| compound | space group | case | functional | remark | result |
|---|---|---|---|---|---|
| ZrRhPdCu | Pmmm | - | TPSS | - | electronic DOS in a window of about ±0.2 eV centered on the Fermi energy 0.217 states/eV per atom; Fermi-surface average of v$_{F}$ 3.930 10⁵ m/s |
| V$_{4}$Ru$_{8}$Ga$_{3}$Si | Pmmm | ε_[010] = -1%, uniaxial | r2SCAN | - | longest Si bond length in the first coordination shell 2.563 Å; avg. transverse strain ε$_{T}$ 0.302 % |
| CaIn$_{2}$PbCl$_{6}$ | R3 | - | MS2 | - | effective mass of electrons 1.37 m_0 |
| Mg2HfZrRh2Ga2 | Fmm2 | - | PET-MAD-S 1.6 (machine-learned potential) | - | transverse sound velocity v$_{t}$ of the polycrystalline aggregate 2.378 km/s; θ$_{D}$ from the mean sound velocity 305.5 K |
| InAl$_{3}$NAs$_{3}$ | P3m1 | - | r2SCAN | doubtful: the cell is unstable against strain in DFT | C$_{11}$ -23.36 GPa; C$_{12}$ 204.1 GPa; C$_{13}$ 48.38 GPa; C$_{33}$ 174.4 GPa; C$_{44}$ 28.65 GPa |
| Fe6PtNi | P4/mmm | P4/mmm order with 33% unlike pairs | PBEsol | - | total magnetic moment per atom 2.1 μB per atom |
| C3H6Cl6Si3 | P-1 | at 2 GPa | r2SCAN+D3(BJ) | - | longest Si bond length in the first coordination shell 2.063 Å; volume change -13.06 % |
| TaMo6Cr | C2/m | C2/m order | HSE12s | - | electronic DOS in a window of about ±0.4 eV centered on the Fermi energy 0.403 states/eV per atom |
| IrPd5Ni6 | Pmm2 | - | vdW-DF2 | - | total magnetic moment per atom 0.5 μB per atom |
| Pd$_{5}$SnTe$_{2}$ | I4/mmm | -1% equibiaxial strain in (001) | LDA | - | computed energy gap 0.0 eV |
| Li$_{2}$MnCl$_{4}$ | I$\bar{4}$ | uud spin arrangement | BEEF-vdW | - | largest local spin magnetic moment μ$_{spin}$ 4.432 Bohr magnetons; energy difference ΔE with respect to the FM-initialised solution -0.766 meV per Mn atom |
| Ti$_{3}$Fe$_{4}$Ga | P4/mmm | +1.5% equibiaxial strain in (001) | r2SCAN | - | strain along the (001) plane normal -0.828 % |